Simulation summary

Compound	Space group	System	Method	Remark	Result
reaction Ir(MeCp)(chd)(g) → Ir(s) + 33/4 C(s) + 15/4 CH4(g)	-	chd: 1,3-cyclohexadiene	optB88-vdW//rev-vdW-DF2	this method missed its lab check, putting depositions too far uphill	electronic reaction energy -5.64 eV; reaction free energy with each gas at 1 bar (200 °C) -7.41 eV; reaction free energy with each gas at 1 bar (300 °C) -7.74 eV; reaction free energy with each gas at 1 bar (400 °C) -8.06 eV
aqueous conversion of [RuF4(OH)(H2O)]²⁻ (octahedral, doublet) to [RuF4(OH)]²⁻ (square pyramidal, quartet)	-	atom balance closed with H2O(liq)	LC-ωPBE-D3(BJ)/SMD//B3LYP-D4 with no outer waters	not checked against measurements	standard Gibbs energy change at 25 °C 34.3 kJ/mol
dissociative electron ionisation of an isolated SnF3I molecule into SnF2I⁺, atomic fluorine and 2 outgoing electrons	-	-	ωB97M-V//ωB97X-D3(BJ)	not checked against measurements	thermochemical threshold energy at 0 K 13.48 eV
amorphous InGaZnO4 cooled from the melt at 270 K/ps	-	O atom (bonded to 3 In and 1 Zn; 3.52 Å from the defect) at an O vacancy (charge +2; the missing O was bonded to 2 In and 1 Ga; nearest metals Ga at 2.1 Å, In at 2.4 Å, In at 2.8 Å, Ga at 3.5 Å and In at 3.8 Å)	LAK on r2SCAN geometries	such values missed their lab check; a learned potential made the glass; includes a lasting rearrangement of the glass	quadrupole coupling C_Q of ¹⁷O -2.70 MHz
alpha-Al2O3	R-3c	Si on Al's site, charge 0, spin 1/2, about C3 symmetry, nucleus: Al with 6 O at 1.85 to 1.97 Å, 3.14 Å from the atom with the most spin, mean of 3 alike	r2SCAN on HSE06 geometries	this charge is never the stable one; the isotropic part lacks core polarization	isotropic ²⁷Al hyperfine coupling a 7.72 MHz; axial ²⁷Al hyperfine coupling b (A∥ = a + 2b) 0.56 MHz
w-Al0.67Sc0.33N(0001) capacitor (Mo(110) electrodes, shorted, V = 0)	-	8 cation planes thick, ordered alloy with zigzag chains of the rarer cation, bcc Mo strained to fit the film, abrupt single-domain model, with 2/3 N added for each outermost cation at its top interface, polarized toward the top interface, planes counted from the interface that the polarization points away from	r2SCAN+rVV10	not checked against measurements	density of states at the Fermi level in cation plane 7 0.0015 per eV per cation; density of states at the Fermi level in cation plane 8 0.030 per eV per cation
tetragonal tantalum trialuminide	I4/mmm, no. 139	vacant Al site (Va_Al), DO22 phase, 4-fold site with -4m2 symmetry	r2SCAN + dilute-defect thermodynamics	this method missed its lab check on diffusion in compounds	effective (Arrhenius) formation energy at 300 °C (stoichiometric crystal) 2.20 eV; effective (Arrhenius) formation energy at 300 °C (0.2 at.% excess Al) 2.67 eV; effective (Arrhenius) formation energy at 300 °C (0.2 at.% excess Ta) 1.84 eV
tBuCOOH adsorbed on α-cristobalite SiO2(101) with 2.4 OSiMe3 and 2.4 OH per nm²	-	coverage 0.61 per nm², reacted: C6H13O2 (with CH3 from the surface, on Si)	ωB97M-V//r2SCAN+rVV10	not checked against measurements; one of several forms of this termination; other products may be lower	reactive adsorption energy from the gas (negative if exothermic) -1.47 eV
gaseous RuOF4	-	name: tetrafluorooxoruthenium	ωB97M-V//ωB97X-D3(BJ)	-	change in the cation's energy on relaxing from the neutral's geometry -0.21 eV
Si(111):H with a single H on every topmost Si atom	-	O atom (in C5H3F6O2; bonded to C, and to Si of the surface; accepting an H bond from O) of reacted hexafluoroacetylacetone (enol) (turned into C5H3F6O2 (with H from the slab, on Si)), coverage = 0.87/nm2	HSE06 ΔSCF on r2SCAN+rVV10 geometries	its lab check passed, but had no case like this; other products may be lower	core-level O 1s binding energy (from the vacuum level of the adsorbate-free surface, calibrated to one measured line) 536.95 eV
reaction SiI* + H* → HI* + Si* on Si-terminated ZrSi2(021) (axes c < a < b)	-	-	harmonic transition-state theory on r2SCAN+rVV10//rev-vdW-DF2	the same calculation in rev-vdW-DF2 missed its lab check on barriers; a lower path, on which other bonds change too, may exist; only an estimate, as no saddle converged	log10 of the forward rate constant in s⁻¹ (200 °C, per site at unit coverages) -5.2; log10 of the forward rate constant in s⁻¹ (300 °C, per site at unit coverages) -2.0; log10 of the forward rate constant in s⁻¹ (400 °C, per site at unit coverages) 0.3; log10 of the backward rate constant in s⁻¹ (300 °C, per site at unit coverages) 11.2
(11-28)[1-100] STGB in hcp Ru	-	-	r2SCAN	this method missed its lab check	grain boundary energy 2.112 J/m²; excess volume per area 0.28 Å
initially bare wurtzite ZnO(10-10) after substituting 2 Cl for each of 1.5 O per nm²	-	reaction O(surface) + 2 HCl(g) → 2 Cl(surface) + H2O(g), cell area 1.34 nm²	RPBE//r2SCAN+rVV10	not checked against measurements	mean reaction energy (from zero up to this coverage) -1.82 eV; mean reaction energy (from 0.7 per nm² up to this coverage) -1.78 eV
clean Cu(111)	-	ordered monolayer of C6H6O (R-OH → RO* + ½ H2, R = phenyl), 4.55 molecules per square nanometre, with 2 in the computational cell	r2SCAN+rVV10 on rev-vdW-DF2 geometries	not checked against measurements	reaction energy per molecule (from the uncoated surface and the gas, negative if favourable) -0.75 eV; work function of the uncoated surface 4.96 eV
orthorhombic titanium monosilicide	Pnma, no. 62	isolated [100] nanowire with a diameter of 0.59 nm, made, modeled as a periodic Ti6Si6 cell of 12 atoms	r2SCAN	partly reconstructed from the ideal cut; magnetic here, unlike the bulk, perhaps spuriously	largest atomic magnetic moment 1.14 μB; lowest atomic magnetic moment (negative if opposed to the largest) -0.99 μB; net sum of the atomic magnetic moments (per 12-atom cell) 1.42 μB
the aqueous oxidation of the Ge-Si bond of Ge(SiH3)(OH)2-SiH3 (a cluster model of SiGe) by H2O2	-	6 further explicit waters, etchant at 1 mol/L, an alternative to the lowest path found, multistep oxidation	r2SCAN-D4/SMD//B3LYP-D4	this method missed its lab check; ωB97M-V's barriers for Ge and SiGe are far above those from measured etch rates	Gibbs energy barrier at 25 °C (largest rise from the reactants or any minimum reached first) 65.1 kJ/mol
amorphous Si36N22C28H54 (SiCN:H, [H] = 39 at.%)	-	one HCl molecule, bottleneck of one cell, d(center–nearest atom) = 0.97 Å in the unperturbed host, guest–host d_min = 1.86 Å for H···H	PBE0-D3(BJ) on r2SCAN+rVV10 geometries	not checked against measurements; the glass is a bond-switching model; for the intact gas, which may also react with the glass; the gas reacts beyond the saddle; one of the path's saddles is unconfirmed, so the barrier may be too low; the top is approximate, as no saddle converged	barrier to permeation (highest point of the easiest path through the glass, relative to the free gas) 0.60 eV; barrier to diffusion (highest point of the easiest path through the glass, relative to the lowest site) 0.99 eV
hydrogenated amorphous silicon nitride (a-SiN:H, 20 at.% H, Si44N62H26 supercell)	-	reaction Si-H + H2S → Si-SH + H2 of one molecule with one Si-H bond, one typical 1.48 Å Si–H bond, bonded neighbours: 1 H and 3 N for the target Si, 1 Si for the outgoing H	r2SCAN+rVV10	not checked against measurements; the glass is a bond-switching model	energy of the molecule beside the bond before it reacts (relative to the free gas and the empty glass) 0.61 eV
O-site N dopant in amorphous InGaZnO (In/Ga/Zn = 1/3/2)	-	O position with first-shell Ga at 1.85, 1.87, 1.89 Å in the undefected host, E_F at the CB minimum, (1/2)N2 and (1/2)O2 as energy references	HSE06 (relaxed in HSE06)	a learned potential made the glass; not checked against measurements, and a related check on crystals missed; one site in one model	formation energy (charge +1) 5.82 eV; formation energy (charge 0) 4.44 eV; formation energy (charge -1) 3.01 eV
Cu_1 on clean MgO(100)	-	-	transition-state theory on r2SCAN+rVV10	this method missed its lab check on barriers	rate per path of hopping in the easiest direction (25 °C) 310 s⁻¹; rate per path of hopping in the easiest direction (100 °C) 29000 s⁻¹; rate per path of hopping in the easiest direction (250 °C) 4.9e+06 s⁻¹; rate per path of hopping in the easiest direction (400 °C) 8.5e+07 s⁻¹
SiI2(CH3)2/Mo(110)	-	-	detailed balance with unit sticking on rev-vdW-DF2	this method missed its lab check on binding energies; some starts fell apart, so it may be short-lived	log10 of the desorption rate constant in s⁻¹ (200 °C) 1.2; log10 of the desorption rate constant in s⁻¹ (300 °C) 3.8; log10 of the desorption rate constant in s⁻¹ (400 °C) 5.6
cubic tungsten	Im-3m, no. 229	[100] tensile test at a constant confining pressure of 4 GPa, other stresses relaxed, stress and strain measured from the hydrostatically compressed state	PBEsol	-	true tensile stress (at 1% tensile strain) 4.38 GPa; true tensile stress (at 2.5% tensile strain) 10.4 GPa; true tensile stress (at 5% tensile strain) 18.9 GPa; true tensile stress (at 7.5% tensile strain) 25.4 GPa; true tensile stress (at 10% tensile strain) 29.3 GPa; true tensile stress (at 12.5% tensile strain) 30.7 GPa
monoclinic hafnia	P21/c, no. 14	Ba-on-Hf substitution (Ba_Hf), spin magnetic moments of 1 and 0 μB in charge states -1 and -2, respectively	DD-r2SCAN	one charge is never the lowest (negative U); the host also self-traps holes; such values missed their lab check	vertical emission energy if radiative (hole capture at charge -2) 0.71 eV; vertical photoionization energy (hole release from charge -1) 3.71 eV
gaseous GaI2	-	name: gallium diiodide	binary-encounter-Bethe (BEB) theory on Hartree-Fock orbitals with an ωB97M-V threshold	not checked against measurements	total electron-impact ionization cross section at 70 eV 13.2 Å²; total electron-impact ionization cross section at 100 eV 12.1 Å²; total electron-impact ionization cross section at 200 eV 8.95 Å²; total electron-impact ionization cross section at 500 eV 5.10 Å²; total electron-impact ionization cross section at 1000 eV 3.10 Å²
AlEt3 adsorbed on Ge(100)-(2×1), with one H on each dimer atom	-	molecular adsorption, coverage 0.78 nm⁻²	HSE06-D3//r2SCAN+rVV10	not checked against measurements; counts from the monomer, though the vapour can be largely dimers	adsorption energy (negative if bound) -0.90 eV
regular Si-Si bond + F near the SiO2/Si(001) interface (model 3)	-	1.6 angstroms inside the silicon from interface 1	r2SCAN	one site in one model; the passivant doesn't stay bonded at the defect; the defect moves or rebonds away from this site; not checked against measurements	binding energy (positive if bound) relative to interstitial F 8.1 Å into the Si (Fermi level at the VBM of Si) 1.28 eV; binding energy (positive if bound) relative to interstitial F 8.1 Å into the Si (Fermi level at mid-gap of Si) 1.66 eV; binding energy (positive if bound) relative to interstitial F 8.1 Å into the Si (Fermi level at the CBM of Si) 1.84 eV
gaseous SiClBrI2	-	name: bromochlorodiiodosilane	ωB97M-V//ωB97X-D3(BJ)	-	I 5p share of the extra electron's orbital in the relaxed anion 47 %; Si 3s share of the extra electron's orbital in the relaxed anion 28 %; Si 3p share of the extra electron's orbital in the relaxed anion 12 %; Br 4p share of the extra electron's orbital in the relaxed anion 5 %; root-mean-square radius of the extra electron's orbital in the relaxed anion 2.6 Å
the third transition state in the aqueous cleavage of the Si-H bond of Si(OSiH3)2(SiH3)-H (a cluster model of silicon's native oxide) by HF2⁻	-	3 further explicit waters, etchant at 1 mol/L, associative path; at this point: Si-H breaks and H transfer	ωB97M-V/SMD//B3LYP-D4	-	Si-H Wiberg bond order (bond to the leaving group) 0.18; intrinsic atomic orbital charge on the central Si 1.48 e; intrinsic atomic orbital charge on the leaving H -0.32 e
reaction HF + SiF3(OSiF3) → SiF4 + SiF3(OH) in aqueous solution	-	pure water as a continuum only, non-dissociated solutes at 1 mol/L	PBE0-D3(BJ)/SMD//B3LYP-D4	checked against only a few measurements; the continuum hydrates HF too weakly	Gibbs energy of reaction at 25 °C -25.4 kJ/mol
a-InGaZnO (In:Ga:Zn = 1:2:1)	-	O atom (bonded to 2 In and 1 Ga; 3.66 Å from the defect) at interstitial H (charge -1; as H on metal; nearest metals Zn at 1.7 Å, Ga at 1.9 Å, Zn at 2.6 Å, Ga at 2.9 Å and In at 3.0 Å)	HSE06 on r2SCAN geometries	such values missed their lab check; a learned potential made the glass; usually not the lowest form at this charge; includes a lasting rearrangement of the glass	quadrupole coupling C_Q of ¹⁷O 5.17 MHz
dissociative electron ionisation of an isolated RuH(PF3)3 molecule into Ru(PF3)3⁺, atomic hydrogen and 2 outgoing electrons	-	-	ωB97M-V//ωB97X-D3(BJ)	not checked against measurements	thermochemical threshold energy at 0 K 10.09 eV
a-InGaZnO (In:Ga:Zn = 3:1:2)	-	In atom (bonded to 5 O; to 6 O without the defect; 2.42 Å from the defect) at an O vacancy (charge +2; the missing O was bonded to 3 In and 1 Zn; nearest metals Zn at 1.9 Å, In at 2.3 Å, In at 2.4 Å, In at 2.6 Å and In at 3.4 Å)	LAK on r2SCAN geometries	such values missed their lab check, which had only other elements; a learned potential made the glass; includes a lasting rearrangement of the glass; the sign means little, as η is near 1	quadrupole coupling C_Q of ¹¹⁵In 196 MHz